First-principles data

* Co2FeNb (space group P4/mmm): PBEsol (remark: not the ground state) elastic constant C12 157.6 GPa, elastic constant C13 190.0 GPa, elastic constant C33 303.1 GPa, elastic constant C44 109.9 GPa, largest spin moment on one atom 2.663 μB, magnetocrystalline anisotropy (positive for an easy axis) -0.002 meV/atom